Computed values

PET-OMAD-S (machine-learned potential) gives Mg6ZnS2Se5 (R3m) an average volume per atom of 24.5 A^3/atom. HSE06 gives CdZnSi2Sb2P2 (C2) an electron effective mass of 0.18 m_0. r2SCAN predicts that Cd4SSe2Te (P-4m2) has an electron effective mass of 0.10 m_0. HSE12 predicts that ZrV5C6 (P4/mmm) has a calculated VBM–CBM gap of 0.00 eV.